Q: What does r2SCAN+rVV10 give for the hydrogen interstitial (H_i) in the vicinity of the monolayer WSe2/a-HfO2 interface (0.4 Å into monolayer WSe2 from interface 2, bonded to 1 O in charge state +1 and to 2 Hf in charge state -1) (remark: one site in one model; its depth differs with its charge; the same calculation in HSE06 missed its lab check)?
A: The disproportionation energy U_eff for 2 D^q → D^(q+1) + D^(q−1), q = 0 is -3.16 eV.

Q: What does r2SCAN give for H_i near the SiO2/Al0.25Ga0.75N interfaces (polar faces of Al0.25Ga0.75N) (in Al0.25Ga0.75N, 4.8 Å from interface 2 on its N face (000-1) facing SiO2, relaxed with 1 N bond(s) at charge +1 and 3 Al bond(s) at charge -1) (remark: one site in one model; the same calculation in HSE06 missed its lab check)?
A: The disproportionation energy U_eff for 2 D^q → D^(q+1) + D^(q−1), q = 0 is -1.89 eV.

Task: estimate the HISS result for N_O near the a-HfO2/a-SiO2 interface (interface 1, depth 1.3 Å into a-HfO2, 3 hafnium neighbors) (remark: one site in one model; a nearby site is lower; a lower state of another sort isn't counted; includes a wider rearrangement of the stack; not converged with the cell's size; an unsure charge correction; the same calculation in HSE06 missed its lab check).
Answer: disproportionation energy U_eff for 2 D^q → D^(q+1) + D^(q−1), q = +4 -0.12 eV and disproportionation energy U_eff for 2 D^q → D^(q+1) + D^(q−1), q = +3 -0.43 eV

Task: estimate the TASK result for an O vacancy near the amorphous Al2O3/β-Ga2O3(-201) interface (interface 1, depth 3.7 Å into a-Al2O3, 3 aluminum neighbors) (remark: one site in one model; a lower structure may be missing; the same calculation in HSE06 missed its lab check).
Answer: disproportionation energy U_eff for 2 D^q → D^(q+1) + D^(q−1), q = +1 -0.13 eV

Task: estimate the TASK result for oxygen vacancy near the Al2O3/Al0.25Ga0.75N(0001) interface (0.8 Å into amorphous Al2O3 from interface 1, Ga face (0001) of Al0.25Ga0.75N against Al2O3, site bonded to 2 Al + 1 Ga) (remark: one site in one model; a lower structure may be missing; the same calculation in HSE06 missed its lab check).
Answer: disproportionation energy U_eff for 2 D^q → D^(q+1) + D^(q−1), q = +1 -0.08 eV

Q: What does HISS give for near-interfacial O_i defect in an a-Al2O3/a-InGaZnO4 stack (depth of 4.4 Å in amorphous InGaZnO4 from interface 1, 2 O neighbor(s) in charge state +2, 2 Ga and 1 Zn neighbor(s) in charge state -2) (remark: one site in one model; includes a wider rearrangement of the stack; the defect moves or rebonds away from this site; its depth differs with its charge; the same calculation in HSE06 missed its lab check)?
A: The disproportionation energy U_eff for 2 D^q → D^(q+1) + D^(q−1), q = +1 is -0.17 eV.

Q: What does HSE06 give for Si interstitial near the SiO2/Si3N4 interface (d = 2.4 Å from interface 1 (a-Si3N4 side), N_2O_1Si_1 neighbour shell at q = +2, N_2Si_1 at q = -2) (remark: one site in one model; includes a wider rearrangement of the stack; the defect moves or rebonds away from this site; its depth differs with its charge; this method missed its lab check)?
A: The disproportionation energy U_eff for 2 D^q → D^(q+1) + D^(q−1), q = 0 is 1.80 eV and the disproportionation energy U_eff for 2 D^q → D^(q+1) + D^(q−1), q = -1 is -0.05 eV.

Task: estimate the TASK result for the carbon interstitial (C_i) in the vicinity of the SiO2–4H-SiC(1-100) interface (located 1.0 Å inside the amorphous SiO2 layer from interface 1, coordinated by 1 C + 1 O at charge +2 and by 1 O at charge -2) (remark: one site in one model; includes a wider rearrangement of the stack; its rebonding leaves an atom further out short of a bond; the same calculation in HSE06 missed its lab check).
Answer: disproportionation energy U_eff for 2 D^q → D^(q+1) + D^(q−1), q = +1 1.86 eV, disproportionation energy U_eff for 2 D^q → D^(q+1) + D^(q−1), q = 0 1.48 eV and disproportionation energy U_eff for 2 D^q → D^(q+1) + D^(q−1), q = -1 0.42 eV

Task: estimate the r2SCAN result for interstitial H near the Si3N4/Si(111) interface (host a-Si3N4, depth from interface 2: 0.1 Å, bonded neighbors: 1 N at q = +1, 1 Si at q = -1) (remark: one site in one model; the same calculation in HSE06 missed its lab check).
Answer: disproportionation energy U_eff for 2 D^q → D^(q+1) + D^(q−1), q = 0 0.07 eV

Q: What does TASK give for interstitial H near the interface of GeO2 on Ge(110) (7.7 Å into the Ge from interface 1, bonded to 2 Ge at charge +1, bonded to 1 Ge at charge -1) (remark: one site in one model; its depth differs with its charge; the same calculation in HSE06 missed its lab check)?
A: The disproportionation energy U_eff for 2 D^q → D^(q+1) + D^(q−1), q = 0 is -0.50 eV.

Task: estimate the HISS result for an As vacancy near the interface of Al2O3 on cation-terminated In0.5Ga0.5As(001) (2.0 Å into the In0.5Ga0.5As from interface 1, the upper cation-terminated (001) face of In0.5Ga0.5As against Al2O3, at a site bonded to 2 Ga + 2 In) (remark: one site in one model; includes a wider rearrangement of the stack; the same calculation in HSE06 missed its lab check).
Answer: disproportionation energy U_eff for 2 D^q → D^(q+1) + D^(q−1), q = +2 -1.33 eV, disproportionation energy U_eff for 2 D^q → D^(q+1) + D^(q−1), q = +1 1.89 eV, disproportionation energy U_eff for 2 D^q → D^(q+1) + D^(q−1), q = 0 -0.17 eV and disproportionation energy U_eff for 2 D^q → D^(q+1) + D^(q−1), q = -1 1.51 eV

Task: estimate the TASK result for near-interfacial O_i defect in an a-Al2O3/a-InGa3Zn2O8 stack (depth of 6.9 Å in amorphous InGa3Zn2O8 from interface 2, 2 O neighbor(s) in charge state +2, 1 Ga and 2 In neighbor(s) in charge state -2) (remark: one site in one model; the same calculation in HSE06 missed its lab check).
Answer: disproportionation energy U_eff for 2 D^q → D^(q+1) + D^(q−1), q = +1 0.73 eV

Task: estimate the TASK result for a Si vacancy near the SiO2/relaxed Si0.5Ge0.5(001) interface (1.8 Å into the Si0.5Ge0.5 from interface 2, at a site bonded to 1 Ge + 1 O + 2 Si) (remark: one site in one model; the defect moves or rebonds away from this site; includes a wider rearrangement of the stack; not converged with the cell's size; the same calculation in HSE06 missed its lab check).
Answer: disproportionation energy U_eff for 2 D^q → D^(q+1) + D^(q−1), q = +1 0.35 eV and disproportionation energy U_eff for 2 D^q → D^(q+1) + D^(q−1), q = 0 0.33 eV

Task: estimate the HSE06 (relaxed in HSE06) result for interstitial molecular O2 in amorphous gallium zinc oxide (Ga:Zn = 2:1) (next to a void, where at charge 0 it settles as molecular O2 in the triplet state, both O atoms lacking bonds to metal cations) (remark: a learned potential made the glass; not checked against measurements, and a related check on crystals missed; one site in one model).
Answer: effective U of the defect -0.51 eV

Q: What does HISS give for Hf on Si's site near the interface of orthorhombic Hf0.5Zr0.5O2(100) on amorphous SiO2 (1.2 Å into the amorphous SiO2 from interface 2, at a site bonded to 4 O) (remark: one site in one model; its rebonding leaves an atom further out short of a bond; involves a charge at which the stack's own anions bond to each other; the same calculation in HSE06 missed its lab check)?
A: The disproportionation energy U_eff for 2 D^q → D^(q+1) + D^(q−1), q = +1 is -0.68 eV.

Q: What does r2SCAN give for near-interfacial O_i defect in an a-SiO2/a-InGaZnO4 stack (1.8 Å into the amorphous InGaZnO4 from interface 1, bonded to 1 In + 1 Si + 1 Zn at charge +2, bonded to 1 In + 1 Si + 1 Zn at charge -2) (remark: one site in one model; the defect moves or rebonds away from this site; not converged with the cell's size; its depth differs with its charge; the same calculation in HSE06 missed its lab check)?
A: The disproportionation energy U_eff for 2 D^q → D^(q+1) + D^(q−1), q = +1 is 0.68 eV.